Crystal & Symmetry & Functional & net magnetization [Bohr magnetons per atom] \\
\hline
VNi₂Be & Fm3̄m & DFT-r2SCAN & 0.31 \\